| formula | space group | system | method | remark | result |
|---|---|---|---|---|---|
| fcc Cu(111) / Al3-terminated C15 Al2Ca(111) junction | - | written bottom/top, 19:4 surface unit cells matched, mismatch strain up to 1.2%, each crystal twisted by 23° from the previous one (close-packed rows) | r2SCAN + Landauer transport | this method missed its lab check on sharp joins of pure metals; an idealized interface; a layer is distorted or partly rebuilt | specific resistance 0.969 fΩ m²; mean electron reflection probability (incident from the lower Cu) 59.5 %; mean electron reflection probability (incident from the upper Al2Ca) 27.7 %; Landauer conductance per area 0.4499 ×10¹⁵ S/m² |
| BBB* on Al/Ir-terminated IrAl(110) | - | - | rev-vdW-DF2 | - | net Bader charge on the adsorbate -0.64 e; work function change on adsorption (one adsorbate per 1.02 nm²) -0.04 eV; highest harmonic wavenumber of the adsorbate 1117 cm-1 |
| hexagonal La2O3 | P-3m1 | Al on La's site, charge +1, spin 1/2, about Cs symmetry, nucleus: O with 1 Al at 1.80 Å and 3 La at 2.53 to 2.72 Å, 3.01 Å from the atom with the most spin, mean of 2 alike | hybrid DFT (HSE06) | - | isotropic ¹⁷O hyperfine coupling a -4.21 MHz; axial ¹⁷O hyperfine coupling b (A∥ = a + 2b) -5.90 MHz; quadrupole coupling eQVzz/h of ¹⁷O -1.43 MHz; field-gradient asymmetry η 0.81; net spin on the atom (in its Voronoi cell) 0.032 electrons; net s spin on the atom (in its PAW sphere) 0.001 electrons |
| Al/Si co-doped o-HfO2 (nonpolar Pbcn, 6.25 cation% Al, 3.12 cation% Si, 1.56% of O sites vacant for charge compensation) | - | 0 GPa, Hf29Al2SiO63 quasirandom supercell, single configuration | r2SCAN+rVV10 | not checked against measurements | calculated band gap (counting any defect levels) 4.30 eV |
| the aqueous oxidation of the Ga-N bond of GaCl2(H2O)-NH2 (a cluster model of GaN) by H2O2 | - | 3 further explicit waters, etchant at 1 mol/L, multistep oxidation | ωB97M-V/SMD//B3LYP-D4 | this method missed its lab check; the change with temperature is unreliable; probably too high, as this functional overestimates saddles with a long O-O bond; the metal has fewer neighbors than in many solids, so may react far more easily than its film; the metal may hold too few waters; ωB97M-V's barriers on metals are below measured ones | Gibbs energy barrier at 80 °C (largest rise from the reactants or any minimum reached first) 176.0 kJ/mol; log10 of the Eyring rate per bond in s⁻¹ (80 °C, 1 mol/L of etchant) -13.2 |
| amorphous-phase HfSiO4 | - | one Ne atom, diffusion bottleneck of a single cell, in an Hf3Si2O5 ring, centered 2.01 Å from the closest atom of the guest-free glass, closest contact d(Ne–O) = 2.39 Å | r2SCAN+rVV10 | not checked against measurements; a learned potential made the glass | barrier to permeation (highest point of the easiest path through the glass, relative to the free gas) 0.75 eV; barrier to diffusion (highest point of the easiest path through the glass, relative to the lowest site) 0.90 eV; zero-point correction to the barrier to permeation 0.03 eV |
| H-terminated GaN(0001) apart from the reaction site | - | reaction NH2* + H* → NH3(g) (recombinative desorption) at two neighbouring top atoms (B-NH2 and Ga-H), 0.75 ML H coverage, 1.05 nm² surface cell | HSE06-D3(BJ)//r2SCAN+rVV10 | r2SCAN+rVV10 missed its lab check on barriers; the reference surface relaxed to a lower form | activation barrier 1.47 eV; reverse barrier (from the adsorbed products) 0.56 eV; overall barrier (largest rise from any state to a later one, desorption included) 2.27 eV |
| α-quartz GeO2 | - | S on the O site (S_O), in the q = 0 charge state | DFT (r2SCAN) | - | Bader charge of Ge (mean over 2 atoms 2.2 Å from the defect's centre) 2.26 e; Bader charge of O (mean over 3 atoms 3.0 Å from the defect's centre) -1.26 e; Bader charge of O (mean over 3 atoms 3.1 Å from the defect's centre) -1.26 e; Bader charge of Ge (one atom 3.1 Å from the defect's centre) 2.52 e; Bader charge of O (mean over 2 atoms 3.2 Å from the defect's centre) -1.25 e; Bader charge of O (mean over 3 atoms 3.4 Å from the defect's centre) -1.25 e |
| α-GeTe | - | Fe on the Ge site (Fe_Ge) | DD-RSH-CAM | - | distance from the Fe atom to its nearest neighbour, Te (charge 0) 2.83 Å; displacement of the Fe atom from the lattice site (charge 0) 0.08 Å |
| diamond cubic Si | - | Sb-C pair (Sb_Si–C_Si), charge 0, C3v symmetry, local vibrational mode: the only one, 2-fold degenerate | DFT (r2SCAN) | - | harmonic wavenumber 682 cm-1; harmonic wavenumber (64-site cell, one k-point) 683 cm-1; harmonic wavenumber (¹³C in place of ¹²C at the defect's C) 661 cm-1 |
| orthorhombic NaPd3H2 | #65 | r²SCAN geometry, c < a < b setting | r2SCAN with spin–orbit coupling | - | mean Fermi velocity 6.30 ×10⁵ m/s |
| unsupported (100) thin film of I41/amd anatase TiO2 with a thickness of 8 metal-atom layers | - | 2×1 surface supercell (72 Å²), each surface carrying 4 substitutional NH on O sites | PBEsol on r2SCAN+rVV10 geometries | not checked against measurements | surface energy (mean of both faces, relative to the crystal and free NH3 and H2O at 0 K) 1.47 J/m2; energy change from the bare film (per O replaced by NH, taking up NH3 and giving off H2O, negative if favorable) 0.872 eV |
| the asymmetric 45.0° tilt grain boundary about [110], (-2 2 7)/(-5 5 3) in CsCl-type RuAl | - | - | DFT (r2SCAN) | not checked against measurements; a lower structure may exist | grain boundary energy 1.78 J/m² |
| InGaZnO4 (amorphous, bare surface) | - | C atom (in C2H5S; bonded to 3 H and C) of reacted EtSH (split into C2H5S (on Zn) and H (on O)), adsorbed at an areal density of 0.86/nm² | r2SCAN ΔSCF on r2SCAN+rVV10 geometries | not checked against measurements; one small patch, and a learned potential made the glass; other products may be lower | core-level C 1s binding-energy shift (relative to C bonded to 3 H and C in gaseous EtSH) -0.15 eV; initial-state part of the C 1s shift (relative to C bonded to 3 H and C in gaseous EtSH) 1.14 eV; final-state (screening) part of the C 1s shift (relative to C bonded to 3 H and C in gaseous EtSH) -1.29 eV |
| gaseous LuCl | - | name: lutetium monochloride | PBE0-D3(BJ)//ωB97X-D3(BJ) | not checked against measurements | vertical ionization energy 7.03 eV; adiabatic ionization energy 6.96 eV |
| gas-phase reaction Nb(OEt)5 → NbH(OEt)4 + MeCHO | - | - | ωB97M-V//PBE0-D3(BJ) | not checked against measurements | reaction enthalpy at 298 K 183.2 kJ/mol; Gibbs energy of reaction at 298 K and 1 bar 129 kJ/mol; Gibbs energy of reaction at 500 K and 1 bar 90 kJ/mol; Gibbs energy of reaction at 700 K and 1 bar 51 kJ/mol |